DFT results

Calculations on Ni<sub>2</sub>PtFe in Pmm2, No. 25 with EAM (force field) yield a Debye temperature (elastic) of 303.1 K. Calculations on Ti<sub>2</sub>Nb<sub>2</sub>Si<sub>3</sub>Pd in Pmmm, No. 47 with PET-OMAD-S (machine-learned potential) yield a Debye temperature (elastic) of 412.9 K. Calculations on ZrTiSi2N4O2 in P1 (1 + 1 superlattice) with SevenNet-l3i5 (machine-learned potential) yield a Debye temperature (elastic) of 479.2 K. With DFT (PBE), we obtain for ordered Al<sub>0.5</sub>Ga<sub>0.5</sub>P in P-4m2, No. 115 (m/n superlattice, m = 3, n = 3) a Debye temperature (elastic) of 473.9 K. Calculations on Ga2AlInSb4 in Pmm2 (1 + 1 superlattice) with SevenNet-0 (machine-learned potential) yield a Debye temperature (elastic) of 179.8 K.